First-principles data

Formula & Symmetry & System & Method & E$_{vac}$ − E$_F$ [eV] \\
\hline
monoclinic Zr$_4$N$_5$ & C2/m & (001) surface plane, 20.4 Å slab & HSEsol & 3.5 \\